Relaxed structures from a DFT study of interstitial Pd in HfZrO4 (P21)

They can include metastable forms and reference structures, such as a clean host or a free molecule. Learned potentials proposed many of the starting structures, and made any amorphous part.

A periodic cell (Hf32O128PdZr32), relaxed in r2SCAN:
193
Lattice="10.1016 -10.1551 -0.0009 -10.1016 -10.1551 0.0009 -10.097 0 -10.5312" pbc="T T T"
Hf -13.976 -15.226 -10.351
Hf -9.22 -15.011 -10.427
Hf -13.962 -10.189 -10.371
Hf -8.925 -10.118 -10.358
Hf -3.869 -10.134 -10.358
Hf -19.031 -10.122 -10.315
Hf -13.982 -5.112 -10.337
Hf -8.925 -5.06 -10.347
Pd -6.977 -15.933 -9.98
O -7.956 -17.839 -9.865
O -7.927 -1.859 -9.867
O -12.985 -11.958 -9.819
O -7.903 -11.9 -9.817
O -2.847 -11.93 -9.836
O -12.911 -6.885 -9.825
O -7.898 -6.864 -9.825
O -2.818 -6.865 -9.823
O -5.256 -13.919 -9.319
O -10.435 -13.849 -9.282
O -15.33 -8.899 -9.348
O -5.241 -8.862 -9.334
O -0.266 -8.874 -9.28
O -10.295 -8.85 -9.324
O -10.292 -3.784 -9.324
O -5.248 -3.801 -9.323
O -10.199 -16.442 -9.156
O -0.197 -11.41 -9.151
O -15.342 -11.431 -9.123
O -10.296 -11.368 -9.138
O -5.235 -11.392 -9.135
O -10.276 -6.321 -9.12
O -5.221 -6.337 -9.118
O -5.044 -16.421 -8.95
O -13.021 -14.542 -8.577
O -2.873 -14.483 -8.618
O -8.031 -14.437 -8.571
O -12.988 -9.469 -8.616
O -2.911 -9.451 -8.597
O -7.946 -9.424 -8.602
O -7.948 -4.37 -8.589
O -8.052 -19.879 -8.46
Zr -3.863 -12.666 -8.081
Zr -8.916 -7.586 -8.059
Zr -3.862 -7.598 -8.061
Zr -8.904 -2.495 -8.077
Zr -8.912 -17.828 -8.045
Zr -13.981 -12.694 -8.038
Zr -8.925 -12.634 -8.045
Zr -13.931 -7.632 -8.025
Zr -11.295 -15.214 -7.7
Zr -16.335 -10.185 -7.707
Zr -11.282 -10.129 -7.723
Zr -6.233 -10.123 -7.737
Zr -1.187 -10.144 -7.734
Zr -6.235 -5.064 -7.728
Zr -11.278 -5.036 -7.736
Zr -6.23 -15.191 -7.622
O -7.213 -17.071 -7.195
O -12.266 -11.977 -7.182
O -7.207 -11.963 -7.175
O -2.152 -11.981 -7.188
O -12.256 -6.883 -7.171
O -7.199 -6.903 -7.19
O -2.14 -6.905 -7.192
O -7.17 -1.89 -7.177
O -14.975 -8.882 -6.659
O -9.922 -8.864 -6.66
O -4.869 -8.871 -6.68
O -9.907 -3.787 -6.673
O -9.932 -13.936 -6.643
O -4.839 -13.934 -6.639
O 0.184 -8.876 -6.642
O -4.867 -3.806 -6.644
O -9.911 -16.484 -6.459
O -9.917 -11.401 -6.457
O -4.852 -11.405 -6.481
O 0.201 -11.407 -6.466
O -9.905 -6.327 -6.467
O -4.848 -6.339 -6.459
O -4.885 -16.49 -6.382
O -14.954 -11.419 -6.45
O -2.191 -14.492 -5.952
O -12.317 -9.39 -5.965
O -7.254 -9.405 -5.965
O -2.196 -9.393 -5.977
O -2.207 -4.331 -5.952
O -7.262 -14.462 -5.928
O 2.859 -9.42 -5.943
O -7.238 -4.351 -5.945
Hf -6.23 -17.779 -5.41
Hf -11.284 -12.677 -5.425
Hf -6.217 -12.671 -5.433
Hf -1.164 -12.686 -5.441
Hf -11.274 -7.596 -5.432
Hf -6.225 -7.61 -5.437
Hf -1.167 -7.599 -5.43
Hf -6.217 -2.546 -5.415
Hf -8.951 -15.22 -5.08
Hf -3.879 -15.224 -5.084
Hf -13.977 -10.152 -5.078
Hf -3.855 -10.151 -5.12
Hf -8.934 -10.136 -5.097
Hf 1.171 -10.144 -5.09
Hf -8.928 -5.064 -5.105
Hf -3.888 -5.073 -5.083
O -2.836 -11.955 -4.566
O 2.201 -11.954 -4.564
O -7.886 -11.918 -4.554
O -7.917 -6.879 -4.582
O -2.852 -6.865 -4.57
O 2.198 -6.864 -4.57
O -2.842 -17.016 -4.546
O -2.864 -1.804 -4.55
O -5.26 -13.962 -4.057
O -0.191 -13.947 -4.07
O -10.304 -8.868 -4.057
O -5.236 -8.898 -4.104
O -0.191 -8.866 -4.062
O 4.866 -8.876 -4.057
O -0.211 -3.789 -4.051
O -5.26 -3.814 -4.036
O -0.196 -16.483 -3.876
O -5.201 -11.451 -3.907
O -10.288 -11.407 -3.864
O -0.17 -11.41 -3.855
O -5.242 -6.347 -3.862
O -0.187 -6.33 -3.862
O -5.227 -16.501 -3.825
O 4.869 -11.422 -3.848
O -2.871 -9.442 -3.373
O -2.886 -19.603 -3.336
O -7.974 -14.543 -3.327
O -2.911 -14.518 -3.334
O 2.152 -14.539 -3.339
O -7.959 -9.442 -3.346
O 2.16 -9.427 -3.344
O -2.907 -4.375 -3.327
Zr -3.861 -17.759 -2.78
Zr -8.935 -12.689 -2.792
Zr -3.874 -12.692 -2.794
Zr 1.214 -12.662 -2.8
Zr -8.944 -7.593 -2.823
Zr -3.849 -7.612 -2.818
Zr 1.187 -7.585 -2.795
Zr -3.876 -2.541 -2.773
Zr -6.257 -10.259 -2.575
Zr -6.243 -15.218 -2.459
Zr -1.22 -15.213 -2.502
Zr -11.278 -10.135 -2.451
Zr -1.172 -10.117 -2.48
Zr 3.872 -10.118 -2.466
Zr -6.247 -5.104 -2.454
Zr -1.19 -5.062 -2.449
O -7.159 -12.117 -1.991
O -7.203 -6.987 -1.979
O -2.144 -17.056 -1.917
O -2.179 -11.948 -1.93
O 2.892 -11.914 -1.924
O -2.131 -6.925 -1.94
O 2.901 -6.913 -1.924
O -2.153 -1.824 -1.921
O -4.848 -9.002 -1.509
O -4.859 -13.981 -1.395
O 0.077 -13.871 -1.44
O -9.902 -8.852 -1.38
O 0.188 -8.861 -1.405
O 5.241 -8.877 -1.395
O -4.927 -3.84 -1.379
O 0.174 -3.79 -1.391
O -4.846 -16.502 -1.183
O 0.196 -16.433 -1.21
O -4.845 -11.468 -1.214
O -9.892 -11.394 -1.195
O 0.197 -11.384 -1.203
O 5.256 -11.419 -1.197
O -4.795 -6.431 -1.216
O 0.203 -6.323 -1.194
O 2.671 -14.287 -0.788
O -7.19 -9.711 -0.765
O -2.201 -14.479 -0.686
O -2.196 -9.423 -0.699
O 2.855 -9.394 -0.694
O 7.909 -9.392 -0.695
O 2.863 -4.368 -0.682
O -2.219 -4.332 -0.694
Hf -6.212 -7.943 -0.351
Hf -1.152 -17.754 -0.161
Hf -6.23 -12.703 -0.171
Hf -1.23 -12.598 -0.192
Hf 3.869 -12.637 -0.166
Hf -1.161 -7.601 -0.17
Hf 3.876 -7.598 -0.161
Hf -1.172 -2.525 -0.164

A periodic cell (Hf32O128PdZr32, charge +1, atomic moments summing to 1 μB), relaxed in r2SCAN with forces of up to 0.13 eV/Å left:
193
Lattice="10.1016 -10.1551 -0.0009 -10.1016 -10.1551 0.0009 -10.097 0 -10.5312" pbc="T T T"
Hf -13.991 -15.229 -10.35
Hf -9.141 -15.18 -10.369
Hf -13.965 -10.176 -10.368
Hf -8.919 -10.153 -10.352
Hf -3.868 -10.135 -10.35
Hf -13.87 -5.138 -10.352
Hf -8.924 -5.074 -10.351
Hf -19.058 -10.163 -10.346
Pd -6.512 -15.527 -10.055
O -7.932 -17.145 -9.898
O -12.971 -11.958 -9.822
O -7.879 -11.929 -9.803
O -2.835 -11.931 -9.823
O -12.891 -6.887 -9.812
O -7.899 -6.874 -9.823
O -2.856 -6.882 -9.828
O -7.904 -1.797 -9.832
O -5.209 -13.91 -9.375
O -15.325 -8.863 -9.359
O -10.375 -13.93 -9.309
O -10.29 -8.882 -9.325
O -5.242 -8.874 -9.324
O -0.2 -8.873 -9.319
O -10.292 -3.794 -9.328
O -5.252 -3.796 -9.319
O -10.303 -16.485 -9.131
O -15.339 -11.411 -9.126
O -10.282 -11.418 -9.127
O -5.224 -11.403 -9.135
O -0.178 -11.413 -9.126
O -10.273 -6.338 -9.118
O -5.235 -6.34 -9.116
O -5.056 -16.43 -8.916
O -7.937 -19.597 -8.62
O -13.017 -14.535 -8.586
O -2.855 -14.487 -8.62
O -12.988 -9.469 -8.61
O -7.941 -9.443 -8.601
O -2.886 -9.439 -8.606
O -7.946 -4.367 -8.598
O -8.05 -14.544 -8.518
Zr -8.924 -17.758 -8.057
Zr -3.849 -12.676 -8.068
Zr -8.911 -7.605 -8.058
Zr -3.872 -7.6 -8.058
Zr -8.913 -2.53 -8.06
Zr -13.981 -12.685 -8.047
Zr -8.911 -12.682 -8.042
Zr -13.92 -7.654 -8.008
Zr -11.311 -15.216 -7.701
Zr -11.272 -10.152 -7.728
Zr -16.339 -10.148 -7.73
Zr -6.233 -10.141 -7.731
Zr -1.182 -10.143 -7.728
Zr -11.268 -5.057 -7.723
Zr -6.236 -5.067 -7.728
Zr -6.251 -15.229 -7.506
O -7.216 -17.064 -7.158
O -12.261 -11.987 -7.18
O -7.197 -11.995 -7.172
O -2.155 -11.98 -7.18
O -12.257 -6.886 -7.162
O -7.205 -6.909 -7.185
O -2.157 -6.906 -7.179
O -7.208 -1.826 -7.184
O -14.982 -8.888 -6.661
O -9.923 -8.88 -6.662
O -4.864 -8.884 -6.674
O 0.193 -8.879 -6.671
O -9.914 -3.801 -6.662
O -4.872 -3.806 -6.66
O -4.841 -13.953 -6.624
O -9.938 -13.95 -6.636
O -9.908 -16.494 -6.461
O -14.957 -11.42 -6.461
O -9.905 -11.417 -6.46
O -4.845 -11.415 -6.471
O 0.195 -11.418 -6.46
O -9.902 -6.342 -6.461
O -4.854 -6.344 -6.46
O -4.89 -16.508 -6.343
O -2.193 -14.494 -5.951
O -12.317 -9.398 -5.972
O -7.251 -9.42 -5.966
O -2.19 -9.411 -5.968
O 2.847 -9.429 -5.963
O -7.254 -4.33 -5.965
O -2.207 -4.332 -5.951
O -7.27 -14.457 -5.884
Hf -6.241 -17.801 -5.383
Hf -11.277 -12.683 -5.428
Hf -6.207 -12.661 -5.408
Hf -1.168 -12.695 -5.424
Hf -11.271 -7.609 -5.424
Hf -6.225 -7.625 -5.442
Hf -1.168 -7.617 -5.435
Hf -6.226 -2.534 -5.432
Hf -8.966 -15.229 -5.065
Hf -3.863 -15.23 -5.058
Hf -13.974 -10.165 -5.087
Hf -3.86 -10.156 -5.106
Hf 1.175 -10.163 -5.088
Hf -8.931 -10.148 -5.098
Hf -8.928 -5.074 -5.101
Hf -3.881 -5.078 -5.097
O -2.843 -11.961 -4.559
O 2.198 -11.96 -4.552
O -7.901 -6.876 -4.571
O -2.843 -6.876 -4.566
O 2.196 -6.863 -4.554
O -2.857 -1.804 -4.555
O -2.836 -17.023 -4.539
O -7.885 -11.928 -4.544
O -0.192 -13.962 -4.058
O -10.3 -8.882 -4.062
O -5.238 -8.897 -4.088
O -0.191 -8.884 -4.066
O 4.867 -8.89 -4.057
O -5.253 -3.815 -4.073
O -5.257 -13.962 -4.045
O -0.217 -3.801 -4.048
O -0.183 -16.498 -3.862
O -10.284 -11.421 -3.863
O -5.215 -11.438 -3.88
O 4.867 -11.429 -3.855
O -5.227 -6.355 -3.872
O -0.185 -6.344 -3.864
O -5.231 -16.508 -3.81
O -0.17 -11.428 -3.845
O 2.166 -14.527 -3.36
O -2.875 -9.458 -3.356
O -7.949 -9.439 -3.354
O 2.171 -9.424 -3.354
O -2.89 -19.609 -3.34
O -7.974 -14.542 -3.315
O -2.906 -14.518 -3.323
O -2.907 -4.386 -3.328
Zr -3.868 -17.763 -2.778
Zr -8.927 -12.698 -2.791
Zr -3.873 -12.691 -2.78
Zr 1.195 -12.695 -2.78
Zr -8.935 -7.611 -2.813
Zr -3.835 -7.625 -2.816
Zr 1.188 -7.603 -2.791
Zr -3.871 -2.546 -2.791
Zr -6.243 -15.225 -2.45
Zr -1.213 -15.232 -2.48
Zr -11.288 -10.151 -2.468
Zr -6.251 -10.215 -2.534
Zr -1.172 -10.146 -2.468
Zr 3.874 -10.12 -2.473
Zr -6.228 -5.096 -2.523
Zr -1.18 -5.072 -2.47
O -7.198 -6.93 -1.97
O -2.163 -17.067 -1.913
O -7.2 -12.035 -1.939
O -2.172 -11.97 -1.915
O 2.89 -11.92 -1.928
O -2.127 -6.922 -1.928
O 2.893 -6.919 -1.914
O -2.157 -1.839 -1.922
O -4.881 -8.964 -1.467
O -4.873 -13.969 -1.391
O 0.096 -13.949 -1.405
O -9.92 -8.881 -1.397
O 0.193 -8.888 -1.402
O 5.239 -8.878 -1.391
O -4.946 -3.824 -1.423
O 0.177 -3.804 -1.394
O -4.86 -16.5 -1.178
O 0.167 -16.489 -1.204
O -9.908 -11.421 -1.198
O -4.862 -11.445 -1.199
O 0.198 -11.424 -1.192
O 5.269 -11.407 -1.209
O -4.76 -6.445 -1.221
O 0.206 -6.338 -1.198
O 2.606 -14.295 -0.816
O -7.272 -9.509 -0.754
O -2.223 -14.49 -0.69
O -2.204 -9.415 -0.703
O 2.858 -9.417 -0.691
O 7.906 -9.415 -0.699
O -2.195 -4.32 -0.712
O 2.849 -4.345 -0.682
Hf -6.229 -7.821 -0.312
Hf -1.196 -17.783 -0.167
Hf -6.23 -12.702 -0.162
Hf -1.209 -12.661 -0.175
Hf 3.889 -12.596 -0.202
Hf -1.142 -7.624 -0.173
Hf 3.874 -7.61 -0.156
Hf -1.169 -2.526 -0.165

A periodic cell (Hf32O128PdZr32, charge +3, atomic moments summing to 0.9 μB), relaxed in r2SCAN:
193
Lattice="10.1016 -10.1551 -0.0009 -10.1016 -10.1551 0.0009 -10.097 0 -10.5312" pbc="T T T"
Hf -9.183 -15.193 -10.38
Hf -13.96 -10.168 -10.369
Hf -8.915 -10.152 -10.355
Hf -13.983 -15.223 -10.342
Hf -19.079 -10.178 -10.345
Hf -3.861 -10.134 -10.349
Hf -13.771 -5.137 -10.347
Hf -8.921 -5.074 -10.349
Pd -6.429 -15.478 -9.955
O -7.827 -16.953 -9.924
O -7.887 -11.956 -9.81
O -12.953 -11.93 -9.819
O -2.833 -11.934 -9.818
O -12.907 -6.881 -9.773
O -7.907 -6.88 -9.82
O -2.843 -6.874 -9.813
O -7.897 -1.779 -9.818
O -5.223 -13.951 -9.485
O -15.307 -8.836 -9.367
O -10.337 -13.926 -9.284
O -10.294 -8.884 -9.328
O -5.243 -8.887 -9.321
O -0.187 -8.867 -9.31
O -10.294 -3.793 -9.324
O -5.246 -3.788 -9.315
O -10.265 -16.495 -9.118
O -15.333 -11.395 -9.128
O -10.272 -11.412 -9.126
O -5.222 -11.439 -9.145
O -0.172 -11.408 -9.126
O -10.283 -6.341 -9.111
O -5.229 -6.34 -9.1
O -5.099 -16.375 -8.815
O -7.877 -19.489 -8.692
O -7.928 -14.615 -8.585
O -13 -14.519 -8.585
O -2.864 -14.483 -8.611
O -7.945 -9.455 -8.604
O -12.984 -9.449 -8.61
O -2.88 -9.435 -8.611
O -7.947 -4.37 -8.592
Zr -3.821 -12.672 -8.055
Zr -8.908 -7.606 -8.055
Zr -3.871 -7.6 -8.05
Zr -8.908 -2.54 -8.055
Zr -8.938 -17.764 -8.018
Zr -13.979 -12.678 -8.046
Zr -8.913 -12.647 -8.042
Zr -13.92 -7.669 -7.985
Zr -11.315 -15.216 -7.691
Zr -16.338 -10.148 -7.733
Zr -11.272 -10.146 -7.728
Zr -6.23 -10.149 -7.74
Zr -1.182 -10.137 -7.731
Zr -11.255 -5.058 -7.707
Zr -6.234 -5.068 -7.719
Zr -6.249 -15.263 -7.358
O -12.25 -11.981 -7.181
O -7.189 -12.014 -7.175
O -2.165 -11.97 -7.177
O -7.205 -6.913 -7.184
O -2.157 -6.9 -7.17
O -7.211 -1.808 -7.185
O -7.241 -17.073 -7.113
O -12.278 -6.866 -7.145
O -9.895 -13.965 -6.662
O -14.995 -8.892 -6.663
O -9.926 -8.879 -6.661
O -4.862 -8.891 -6.686
O 0.205 -8.878 -6.676
O -9.915 -3.799 -6.653
O -4.863 -3.806 -6.666
O -4.834 -13.956 -6.618
O -14.952 -11.421 -6.466
O -9.885 -11.42 -6.479
O -4.84 -11.418 -6.481
O 0.187 -11.416 -6.463
O -9.904 -6.337 -6.455
O -9.912 -16.502 -6.442
O -4.862 -6.35 -6.43
O -4.908 -16.525 -6.274
O -12.326 -9.381 -5.983
O -7.25 -9.42 -5.985
O -2.18 -9.408 -5.977
O 2.836 -9.436 -5.976
O -7.26 -4.317 -5.962
O -2.192 -14.484 -5.948
O -2.189 -4.33 -5.948
O -7.292 -14.433 -5.847
Hf -11.269 -12.678 -5.437
Hf -1.169 -12.693 -5.418
Hf -6.193 -12.647 -5.394
Hf -11.273 -7.605 -5.419
Hf -6.231 -7.638 -5.442
Hf -1.167 -7.623 -5.424
Hf -6.221 -2.533 -5.436
Hf -6.256 -17.835 -5.34
Hf -13.963 -10.174 -5.086
Hf -3.852 -10.16 -5.128
Hf 1.171 -10.167 -5.088
Hf -8.93 -10.146 -5.102
Hf -8.924 -5.068 -5.095
Hf -3.866 -5.083 -5.095
Hf -8.982 -15.237 -5.04
Hf -3.84 -15.234 -5.027
O -2.836 -11.951 -4.553
O 2.196 -11.954 -4.555
O -2.831 -6.886 -4.554
O -7.877 -6.843 -4.563
O -2.843 -1.799 -4.566
O -2.823 -17.012 -4.517
O -7.862 -11.904 -4.536
O 2.193 -6.858 -4.533
O -10.301 -8.88 -4.067
O -5.228 -8.912 -4.111
O -0.186 -8.886 -4.061
O -5.251 -3.835 -4.101
O -0.214 -3.797 -4.053
O -5.252 -13.964 -4.037
O -0.191 -13.954 -4.049
O 4.873 -8.908 -4.048
O -0.174 -16.493 -3.859
O -10.273 -11.421 -3.878
O -5.199 -11.439 -3.889
O -0.179 -11.42 -3.855
O 4.865 -11.443 -3.861
O -5.224 -16.516 -3.768
O -5.185 -6.372 -3.81
O -0.199 -6.348 -3.84
O -7.941 -9.422 -3.377
O -2.864 -9.434 -3.37
O 2.182 -9.419 -3.36
O -2.885 -19.61 -3.342
O -7.98 -14.548 -3.3
O -2.892 -14.508 -3.307
O 2.161 -14.508 -3.321
O -2.896 -4.372 -3.336
Zr -3.866 -17.767 -2.76
Zr -8.915 -12.698 -2.791
Zr -3.867 -12.687 -2.771
Zr 1.176 -12.671 -2.804
Zr -3.812 -7.663 -2.826
Zr -8.937 -7.615 -2.819
Zr 1.192 -7.603 -2.778
Zr -3.866 -2.548 -2.8
Zr -6.257 -10.224 -2.57
Zr -6.232 -5.102 -2.558
Zr -1.204 -15.232 -2.473
Zr -11.285 -10.158 -2.482
Zr -1.163 -10.146 -2.465
Zr 3.879 -10.126 -2.477
Zr -1.171 -5.05 -2.471
Zr -6.24 -15.222 -2.435
O -7.217 -6.949 -1.967
O -2.165 -17.057 -1.902
O -7.181 -12.048 -1.949
O -2.164 -11.962 -1.905
O 2.882 -11.954 -1.923
O 2.885 -6.915 -1.893
O -2.154 -1.833 -1.923
O -2.241 -6.824 -1.846
O -4.909 -8.92 -1.487
O -4.975 -3.798 -1.477
O -4.859 -13.961 -1.379
O 0.145 -13.949 -1.391
O -9.916 -8.886 -1.396
O 0.18 -8.88 -1.395
O 5.233 -8.876 -1.387
O 0.186 -3.799 -1.39
O -4.863 -16.496 -1.152
O 0.158 -16.505 -1.192
O -9.898 -11.422 -1.207
O -4.856 -11.421 -1.208
O 0.195 -11.415 -1.197
O 5.278 -11.39 -1.218
O 0.177 -6.34 -1.194
O -4.978 -6.342 -0.993
O -7.296 -9.551 -0.788
O -2.191 -14.489 -0.673
O 2.67 -14.416 -0.721
O -2.228 -9.374 -0.727
O 2.862 -9.435 -0.696
O 7.906 -9.417 -0.704
O -2.177 -4.279 -0.718
O 2.854 -4.337 -0.667
Hf -6.298 -7.901 -0.307
Hf -1.214 -17.799 -0.168
Hf -6.225 -12.691 -0.16
Hf -1.203 -12.659 -0.168
Hf 3.901 -12.554 -0.226
Hf -1.141 -7.62 -0.158
Hf -1.154 -2.51 -0.166
Hf 3.875 -7.612 -0.149

A periodic cell (Hf32O128PdZr32, charge -1, atomic moments summing to 0.9 μB), relaxed in r2SCAN with forces of up to 0.11 eV/Å left:
193
Lattice="10.1016 -10.1551 -0.0009 -10.1016 -10.1551 0.0009 -10.097 0 -10.5312" pbc="T T T"
Hf -8.917 -15.212 -10.365
Hf -19.026 -10.126 -10.357
Hf -13.939 -10.14 -10.383
Hf -8.924 -10.132 -10.358
Hf -13.975 -15.224 -10.345
Hf -3.867 -10.145 -10.34
Hf -13.974 -5.073 -10.348
Hf -8.958 -5.057 -10.348
O -7.919 -17.035 -9.846
O -7.893 -11.96 -9.829
O -12.915 -11.941 -9.824
O -2.851 -11.948 -9.813
O -12.947 -6.863 -9.833
O -7.905 -6.857 -9.831
O -2.836 -6.86 -9.808
O -7.857 -1.737 -9.807
O -15.334 -8.901 -9.371
O -5.243 -13.97 -9.299
O -10.284 -13.945 -9.329
O -10.29 -8.859 -9.325
O -5.221 -8.878 -9.304
O -0.197 -8.861 -9.339
O -10.312 -3.779 -9.307
O -5.256 -3.808 -9.32
O -15.275 -11.46 -9.182
O -10.298 -16.476 -9.142
O -5.243 -16.502 -9.131
O -10.253 -11.403 -9.116
O -5.225 -11.419 -9.112
O -0.173 -11.405 -9.138
O -10.285 -6.32 -9.124
O -5.218 -6.344 -9.06
O -7.953 -19.592 -8.598
O -13 -14.516 -8.594
O -7.935 -14.532 -8.609
O -2.896 -14.523 -8.594
O -12.971 -9.44 -8.626
O -7.934 -9.412 -8.604
O -2.876 -9.437 -8.605
O -7.982 -4.402 -8.581
Zr -8.957 -17.744 -8.086
Zr -13.955 -12.694 -8.051
Zr -8.879 -12.668 -8.059
Zr -13.955 -7.607 -8.07
Zr -8.91 -7.576 -8.058
Zr -8.93 -2.537 -8.056
Zr -3.871 -12.691 -8.039
Zr -3.853 -7.593 -8.033
Zr -16.349 -10.28 -7.864
Zr -11.304 -15.203 -7.752
Zr -6.231 -15.254 -7.701
Zr -11.263 -10.115 -7.745
Zr -6.227 -10.112 -7.725
Zr -1.175 -10.148 -7.724
Zr -11.29 -5.054 -7.704
Zr -6.238 -5.049 -7.72
O -7.124 -2.023 -7.29
O -7.213 -17.129 -7.24
O -12.259 -11.951 -7.195
O -2.144 -11.986 -7.185
O -7.208 -11.898 -7.191
O -12.229 -6.917 -7.205
O -7.198 -6.906 -7.185
O -2.142 -6.88 -7.176
O -14.974 -8.988 -6.767
O -4.913 -13.98 -6.652
O -10.007 -13.872 -6.696
O -9.91 -8.853 -6.67
O -4.861 -8.872 -6.655
O 0.155 -8.859 -6.686
O -4.843 -3.827 -6.656
O -9.914 -3.785 -6.645
O -4.801 -16.573 -6.479
O -9.898 -16.427 -6.481
O -14.917 -11.468 -6.491
O -9.897 -11.377 -6.463
O -4.837 -11.414 -6.46
O 0.223 -11.394 -6.47
O -9.89 -6.314 -6.456
O -4.841 -6.343 -6.435
O -7.416 -14.278 -6.067
O -2.2 -14.479 -5.961
O 2.962 -9.861 -6.041
O -12.301 -9.415 -5.967
O -7.243 -9.381 -5.957
O -2.209 -9.385 -5.971
O -2.199 -4.307 -5.953
O -7.218 -4.38 -5.928
Hf -6.325 -18.151 -5.622
Hf -1.156 -12.664 -5.419
Hf -11.316 -12.598 -5.449
Hf -6.226 -12.633 -5.423
Hf -11.258 -7.593 -5.434
Hf -6.221 -7.589 -5.424
Hf -1.14 -7.601 -5.43
Hf -6.224 -2.534 -5.448
Hf -3.873 -15.262 -5.069
Hf -9.171 -15.02 -5.135
Hf -13.98 -10.165 -5.106
Hf -8.926 -10.108 -5.094
Hf -3.869 -10.124 -5.083
Hf -8.917 -5.051 -5.071
Hf -3.869 -5.063 -5.082
Hf 1.183 -10.097 -5.041
O 1.879 -8.037 -4.818
Pd -6.9 -15.973 -4.679
O -2.798 -17.037 -4.559
O 2.172 -12.043 -4.6
O -7.907 -11.884 -4.554
O -2.84 -11.911 -4.568
O -7.9 -6.865 -4.556
O -2.817 -6.865 -4.554
O -2.88 -1.788 -4.561
O -5.225 -13.891 -4.074
O -0.177 -13.928 -4.052
O 4.838 -8.864 -4.074
O -10.295 -8.838 -4.057
O -5.252 -8.847 -4.061
O -5.247 -3.785 -4.057
O -0.348 -8.886 -3.985
O -0.32 -3.692 -4.009
O -0.169 -16.462 -3.852
O -10.3 -11.356 -3.875
O -5.243 -11.378 -3.865
O -0.191 -11.403 -3.882
O 4.864 -11.411 -3.863
O -0.099 -6.286 -3.904
O -5.22 -6.323 -3.846
O -4.953 -16.356 -3.615
O -2.895 -19.62 -3.358
O -2.837 -14.451 -3.359
O 2.153 -14.538 -3.308
O -8.01 -14.377 -3.302
O -2.94 -9.462 -3.308
O -7.95 -9.419 -3.329
O -2.917 -4.38 -3.31
O 2.042 -9.778 -3.143
Zr 1.227 -7.679 -2.884
Zr -3.863 -12.662 -2.819
Zr -8.918 -12.612 -2.777
Zr 1.208 -12.635 -2.812
Zr -8.916 -7.575 -2.788
Zr -3.858 -7.59 -2.791
Zr -3.875 -2.53 -2.782
Zr -3.825 -17.787 -2.743
Zr -1.168 -15.176 -2.467
Zr -11.286 -10.118 -2.463
Zr -6.229 -10.112 -2.463
Zr -1.182 -10.128 -2.455
Zr -6.229 -5.051 -2.455
Zr 3.875 -10.188 -2.422
Zr -1.175 -5.046 -2.437
Zr -6.252 -15.229 -2.343
O -2.153 -17.019 -1.902
O 2.958 -12.08 -1.909
O -2.147 -11.982 -1.914
O -7.21 -11.938 -1.892
O 2.902 -6.981 -1.91
O -7.193 -6.9 -1.925
O -2.144 -6.887 -1.924
O -2.161 -1.813 -1.918
O -4.841 -13.935 -1.379
O 0.205 -13.931 -1.4
O -9.928 -8.853 -1.4
O -4.87 -8.859 -1.408
O 5.238 -8.884 -1.377
O 0.209 -8.841 -1.378
O -4.854 -3.798 -1.377
O 0.171 -3.758 -1.369
O 0.206 -16.475 -1.2
O -9.921 -11.378 -1.187
O -4.844 -11.392 -1.215
O 0.205 -11.396 -1.195
O 5.26 -11.42 -1.182
O -4.845 -6.331 -1.19
O 0.179 -6.293 -1.195
O 5.202 -6.342 -1.076
O -2.183 -14.49 -0.678
O 2.88 -14.519 -0.667
O -7.258 -9.386 -0.696
O -2.184 -9.378 -0.705
O 7.883 -9.376 -0.709
O -2.2 -4.322 -0.686
O 2.83 -4.299 -0.653
O 2.894 -9.46 -0.638
Hf -1.172 -17.736 -0.168
Hf -6.203 -12.671 -0.176
Hf -1.158 -12.681 -0.171
Hf -6.223 -7.601 -0.167
Hf -1.146 -7.581 -0.175
Hf -1.176 -2.511 -0.161
Hf 3.889 -12.704 -0.141
Hf 3.869 -7.635 -0.118
